According to DFT-PBEsol, ordered In₀.₁₂₅Al₀.₈₇₅N (P4/mmm, no. 123) has an effective mass of electrons of 0.47 m_0. At the DFT-PBEsol level, ordered Ca₀.₅Sr₀.₅TiO₃ (P4mm, no. 99) (remark: doubtful) shows an effective mass of electrons of 0.58 m_0. According to PBE+D3(BJ), ordered In₀.₂₅Ga₀.₇₅Se₀.₇₅S₀.₂₅ (P3m1, no. 156) has an effective mass of electrons of 0.12 m_0. According to DFT-PBE, S₅SeSn₂Ti (P3m1, no. 156) (on the lattice of HfSn2S5Se) has an effective mass of electrons of 0.44 m_0. According to DFT-PBE, ordered Mg₀.₅Zn₀.₅O (Pmn2₁, no. 31) (-2% biaxial strain in the (001) plane) has an effective mass of electrons of 0.26 m_0. According to DFT-PBEsol, SnSiO4 (I-4) (-0.5% biaxial strain in the (110) plane) has an effective mass of electrons of 0.60 m_0. According to DFT-PBE, ordered Mg₂Sn₀.₅Si₀.₅O₄ (P2/m, no. 10) (at 6 GPa) has an effective mass of electrons of 0.36 m_0. According to DFT-PBE, Br₃CdCs (P6₃/mmc, no. 194) has an effective mass of electrons of 0.32 m_0.